tetragonal Nb2RuCo (space group P4/mmm); DFT-PBE; density of states within about 0.4 eV of the Fermi level: 0.955 states/eV per atom; largest spin moment on one atom: 1.328 μB
monoclinic RuTiV2O8 (space group Cm); DFT-PBEsol; density of states within about 0.4 eV of the Fermi level: 0.289 states/eV per atom; spin polarisation near the Fermi level: 23.04 %; largest spin moment on one atom: 0.194 μB
rhombohedral CuRh2N2Cl2 (space group R3m), +2.25% biaxial strain in the (11-20) plane; DFT-PBEsol; density of states within about 0.4 eV of the Fermi level: 0.454 states/eV per atom; energy relative to the unstrained cell: 8.357 meV/atom; mean in-plane stress, positive in tension: 4.275 GPa
hexagonal AuInTe2 (space group P-6m2), at 2 GPa; LAK; density of states within about 0.4 eV of the Fermi level: 0.415 states/eV per atom